Simulation summary

We ran GGA-PBEsol on ordered ZnSe$_{0.5}$S$_{0.5}$ [P3m1] (uniaxially strained by +2% along [11$\bar{2}$0]) and found that its cell parameter a is 3.875 angstrom, its c-axis lattice parameter is 12.70 angstrom, its ρ$_{calc}$ is 4.796 g/cm3, its average nearest-neighbor distance is 2.361 angstrom, its shortest Zn–X distance (X in the first shell) is 2.321 angstrom and its distance from Zn to its farthest first-shell neighbor is 2.447 angstrom.
When ordered ZnSn$_{0.5}$Ge$_{0.5}$O$_{3}$ [R3] is calculated with GGA-PBE, the cell parameter a is 5.211 angstrom, the c-axis lattice parameter is 13.75 angstrom, the ρ$_{calc}$ is 6.442 g/cm3, the average nearest-neighbor distance is 1.967 angstrom, the shortest O–X distance (X in the first shell) is 1.917 angstrom and the distance from O to its farthest first-shell neighbor is 2.308 angstrom.
We ran GGA-PBEsol on CuBa$_{2}$TeO$_{6}$ [I4/mmm] and found that its cell parameter a is 5.658 angstrom, its c-axis lattice parameter is 8.320 angstrom, its ρ$_{calc}$ is 7.004 g/cm3, its average nearest-neighbor distance is 2.133 angstrom, its shortest O–X distance (X in the first shell) is 1.932 angstrom and its distance from O to its farthest first-shell neighbor is 2.044 angstrom.
When ordered GaTe$_{0.25}$Se$_{0.25}$S$_{0.5}$ [P3m1] (uniaxially strained by +1% along [1$\bar{1}$00]) is calculated with PBE+D3(BJ), the cell parameter a is 3.802 angstrom, the c-axis lattice parameter is 15.70 angstrom, the ρ$_{calc}$ is 4.673 g/cm3, the average nearest-neighbor distance is 2.449 angstrom, the shortest Se–X distance (X in the first shell) is 2.484 angstrom and the distance from Se to its farthest first-shell neighbor is 2.491 angstrom.